r²SCAN run on GeI2 [Fd-3m, cubic], (111) face (remark: may be polar) finished: surface energy = 0.24 J/m²
r2SCAN+U run on Fe2O3 [I41/amd, tetragonal] finished: net moment = 1.00 μB per atom [expt.: Fe2O3 (maghemite (γ)): saturation moment per atom 0.5 μB]